DFT (r2SCAN) predicts that the recoil ejection of H from the surface of Si(110):H (1 H per top Si) + 2.4 HF/nm² (H recoil perpendicular to and away from the surface, site 0.70 Å below the outermost atom, 1 H–Si surface bond, cell area 1.25 nm², 0 K) has a length of its H-Si bond to the surface (before the kick) of 1.49 Å and a Bader charge of the kicked H (before the kick) of -0.61 e.